Calculated properties

the reaction Ir(cod)(Cp)* → Ir(cod)* + (Cp)* on Ir(211) precovered with 5.5 H per nm² (1.82 nm² cell, cod: 1,5-cyclooctadiene) was studied in rev-vdW-DF2 (remark: a lower path may have been missed), where its Ir–C distance in the transition state, breaking bond equals 2.45 Å, its absolute value of the transition-state imaginary frequency, frozen slab equals 71 cm-1 and its total net Bader charge of the adsorbed species in the TS geometry equals 0.20 e.